Simulation summary

Al3O5 (space group P-1) | r²SCAN | ΔH<sub>f</sub> -3.0 eV/atom